{"compound": "FeSc5Te6", "space_group": "P-31m", "method": "HSE06 hybrid DFT", "net magnetization [Bohr magnetons per atom]": 0.22}
{"compound": "CrRbTe2", "space_group": "R3m", "method": "r2SCAN meta-GGA", "net magnetization [Bohr magnetons per atom]": 0.75}
{"compound": "Ga2NiFe5", "space_group": "I4/mmm", "system": "(100) plane strained biaxially by -2%", "method": "r2SCAN meta-GGA", "net magnetization [Bohr magnetons per atom]": 1.56}
{"compound": "MnLi5", "space_group": "Cmmm", "method": "r2SCAN+rVV10", "remark": "not the ground state", "net magnetization [Bohr magnetons per atom]": 0.72}
{"compound": "SnCrS2", "space_group": "R-3m", "method": "MVS", "remark": "not the ground state", "net magnetization [Bohr magnetons per atom]": 0.76}
{"compound": "Pr2Ti2O5S2", "space_group": "I4/mmm", "method": "HSE06 hybrid DFT", "net magnetization [Bohr magnetons per atom]": 0.36}
{"compound": "CoRuMo6", "space_group": "Pm-3", "method": "optPBE-vdW", "net magnetization [Bohr magnetons per atom]": 0.17}
{"compound": "Mn2LaGe2N", "space_group": "Cmmm", "system": "(001) plane strained biaxially by -1%", "method": "r2SCAN meta-GGA", "net magnetization [Bohr magnetons per atom]": 0.00}
{"compound": "Heusler Co2MnSi", "experiment": "saturation moment per atom 1.27 μB (full-Heusler, bulk)", "method": "LAK", "net magnetization [Bohr magnetons per atom]": 1.25}
{"compound": "CrNb3C4", "space_group": "Pm-3m", "system": "(001) plane strained biaxially by +1%", "method": "AM05", "net magnetization [Bohr magnetons per atom]": 0.26}
{"compound": "Mo2CaO4", "space_group": "I41/amd", "system": "+3.6% [100] uniaxial strain", "method": "r2SCAN meta-GGA", "net magnetization [Bohr magnetons per atom]": 0.00}
{"compound": "Pt5V", "space_group": "Cmmm", "method": "MS-B86bl", "net magnetization [Bohr magnetons per atom]": 0.19}
{"compound": "Ni2MoZrGe4", "space_group": "P4mm", "method": "r2SCAN+rVV10", "net magnetization [Bohr magnetons per atom]": 0.12}
{"compound": "HgCoC4N4Se3S", "space_group": "P1", "method": "DFT (PBEsol)", "net magnetization [Bohr magnetons per atom]": 0.21}
{"compound": "MnS2", "space_group": "R-3m", "system": "(0001) in-plane biaxial strain of +3.6%, no out-of-plane cell relaxation", "method": "r2SCAN meta-GGA", "net magnetization [Bohr magnetons per atom]": 1.00}
{"compound": "Ni4PdCo", "space_group": "P3m1", "system": "+1.2% [11-20] uniaxial strain", "method": "DFT-LDA", "net magnetization [Bohr magnetons per atom]": 0.73}
{"compound": "CsRb2CeCl6", "space_group": "R3", "method": "HSE06 hybrid DFT", "net magnetization [Bohr magnetons per atom]": 0.10}
{"compound": "NiTa", "space_group": "P4/mmm", "system": "in the unit cell of TaPd", "method": "HSE06 hybrid DFT", "net magnetization [Bohr magnetons per atom]": 0.25}
{"compound": "Fe5Zr", "space_group": "F-43m", "system": "pressure: 5 GPa", "method": "HISS", "net magnetization [Bohr magnetons per atom]": 2.02}
{"compound": "CuNi2", "space_group": "P-3m1", "method": "DFT-LDA", "net magnetization [Bohr magnetons per atom]": 0.25}
{"compound": "CoCu7", "space_group": "Fm-3m", "method": "DFT (PBEsol)", "remark": "not the ground state", "net magnetization [Bohr magnetons per atom]": 0.12}
{"compound": "Co2Si", "space_group": "Fm-3m", "system": "(001) in-plane biaxial strain of +2%, no out-of-plane cell relaxation", "method": "WC", "net magnetization [Bohr magnetons per atom]": 0.17}
{"compound": "Al2CuCo2", "space_group": "Cm", "method": "HSE06 hybrid DFT", "net magnetization [Bohr magnetons per atom]": 0.70}
{"compound": "Ni2GeO4", "space_group": "Fd-3m", "system": "at 8 GPa", "method": "r2SCAN+rVV10", "net magnetization [Bohr magnetons per atom]": 0.57}